First-principles data

compound	space group	case	functional	volume per atom [Å3/atom]
lead zinc selenide (PbZn4Se5)	I4/mmm, No. 139	at 3 GPa	optB88-vdW	21.2